DFT results

- TiF4 adsorbate on gamma-TiAl(110) (Al termination) precovered with F at 17.5 nm⁻², in-plane cell area 1.37 nm²: rev-vdW-DF2 (remark: the surface itself rearranges; the layer rearranges into a lower form than its reference; an adsorbed state may be short-lived; the layer has a lower arrangement that the search missed; the search may have missed a lower arrangement of the layer; may include a further rebuilding of the surface) longest Ti-F bond length in the adsorbate 1.77 Å